DFT results

| Compound | Space group | System | Theory | Remark | Average bond length change upon relaxation from the ideal cut [%] | Largest center-to-center distance between atoms across the nanowire [Å] |
|---|---|---|---|---|---|---|
| hexagonal tantalum disilicide | #180 | freestanding NW (wire axis ∥ [0001], D = 0.47 nm), 8-atom Ta₃Si₅ repeat unit | r²SCAN | - | -2.2 | 3.6 |
| hexagonal tungsten carbide | #187 | freestanding NW (wire axis ∥ [0001], D = 0.43 nm), 4-atom W₂C₂ repeat unit | r²SCAN | partly reconstructed from the ideal cut; magnetic here, unlike the bulk, perhaps spuriously | -9.2 | 4.1 |
| hexagonal rhenium | #194 | freestanding NW (wire axis ∥ [0001], D = 0.46 nm), 5 atoms in one repeat length | r²SCAN | the relaxation wasn't fully converged; magnetic here, unlike the bulk, perhaps spuriously | -8.0 | 2.7 |
| orthorhombic zirconium disilicide | #63 | freestanding NW (wire axis ∥ [100], D = 1.32 nm), 30-atom Zr₁₀Si₂₀ repeat unit | r²SCAN | partly reconstructed from the ideal cut | -0.8 | 11.8 |
| cubic OsAl | #221 | freestanding NW (wire axis ∥ [111], D = 0.57 nm), 10-atom Al₅Os₅ repeat unit | r²SCAN | partly reconstructed from the ideal cut; magnetic here, unlike the bulk, perhaps spuriously | 0.9 | 4.8 |
| cubic platinum dialuminide | #225 | freestanding NW (wire axis ∥ [100], D = 0.94 nm), 24-atom Al₁₆Pt₈ repeat unit | r²SCAN | - | -2.1 | 8.6 |
| TaN | Fm-3m | free-standing 1.02 nm diameter [110] nanowire, 24 atoms per repeat, as Ta12N12 | r²SCAN | magnetic here, unlike the bulk, perhaps spuriously | -0.7 | 9.4 |
| cubic purple gold | #225 | freestanding NW (wire axis ∥ [110], D = 1.07 nm), 21-atom Al₁₄Au₇ repeat unit | r²SCAN | partly reconstructed from the ideal cut | -1.9 | 8.9 |